With HSE06, we obtain for a (001) slab of Au2Mg4Ca (space group P4_2/mnm) (thickness t = 11.1 Å) (remark: doubtful) an electronic density of states near the Fermi level (within about 0.2 eV) of 0.397 states/eV per atom.